Calculated properties

According to PET-OMat-S (machine-learned potential), the (110) surface plane of Fe5Pt2PdNi2 in Pmmm, no. 47 (slab thickness = 8.5 Å) has a surface energy σ of 1.80 J/m^2.
According to DFT-PBEsol, LaCo2SiN in Cmcm, no. 63 has a calculated band gap of 0.00 eV.
According to DFT-PBEsol, Cd_Ag in orthorhombic silver aluminate (site fraction 1/8) has a substitutional energy of -0.98 eV.
According to DFT-HSE06, Al_In (site 2 of 4) in Ba2In5Ga3 in C222, no. 21 (site fraction 1/15) has an electronic density of states near the Fermi level (within about 0.4 eV) of 0.236 states/eV per atom.
According to MS0, the (010) surface plane of Cu2HgSiS3Se in Cm, no. 8 (slab thickness = 15.5 Å) has an electron affinity (EA) of 4.65 eV.
According to DFT-PBEsol, Al_Ga in Sc4Ru2GaSn in R-3m, no. 166 (site fraction 1/4) has a substitutional energy of 0.32 eV.
At the DFT-r2SCAN level, CrRu2Zn in P4/mmm shows an electronic density of states near the Fermi level (within about 0.4 eV) of 0.784 states/eV per atom, a VRH shear modulus G of 82.28 GPa, a VRH Young's modulus of 221.7 GPa, a second-order elastic constant C11 of 301.2 GPa, a second-order elastic constant C12 of 230.8 GPa and a second-order elastic constant C13 of 205.6 GPa.
According to DFT-r2SCAN, the (100) surface plane of InGaAl2O6 in C2/c, no. 15 (slab thickness = 8.0 Å) has a VBM depth below vacuum of 7.70 eV.
According to DFT-HSE06, Va_Ge^{0} (next to 3 Te) in Ge2Bi2STe4 in R3m, no. 160 (periodic cell with 36 atoms) has a calculated largest spacing between adjacent energy levels near the Fermi level of 0.626 eV and a calculated gap between the highest occupied and lowest unoccupied levels of 0.000 eV.
At the DFT (LDA) level, the (100) surface plane of PdZn3 in I4/mmm, no. 139 (slab thickness = 3.7 Å) (remark: doubtful: it includes the strain energy of another functional's geometry) shows a surface energy σ of 1.58 J/m^2.
According to optPBE-vdW, the (110) surface of LaTa2Fe3 in P4/mmm (6.4 Å film) has a calculated band gap of 0.00 eV.
According to DFT-PBEsol, SrCaPt8B2 in P-31m has an electronic density of states near the Fermi level (within about 0.4 eV) of 0.509 states/eV per atom.
According to MACE-MPA-0 (machine-learned potential), O_i^{0} in hexagonal LaH3O3 in P63/m, no. 176 (28-atom supercell, referenced to the pure elements) has a defect formation energy of 0.23 eV.
At the DFT-r2SCAN level, Fe_Pt^{0} (site 1 of 2) in Fe2Pt3 in Fdd2, no. 43 (periodic cell with 30 atoms) shows an electronic density of states near the Fermi level (within about 0.4 eV) of 0.662 states/eV per atom, a spin polarization P close to the Fermi level of -52.97 %, a net magnetic moment of the simulation cell (spin only) of 48.63 μB and a maximum local spin moment of 3.402 μB.
At the PET-OMat-S (machine-learned potential) level, Al_Hg in HgZn3O4 in Pmn21, no. 31 (site fraction 1/4) shows a substitutional energy of -5.73 eV.
According to DFT-HSE06, Pt_B^{0} in PtNi2B in Cmcm, no. 63 (24-atom supercell, referenced to the pure elements) (remark: doubtful: it includes the strain energy of another functional's geometry) has a defect formation energy of 4.01 eV.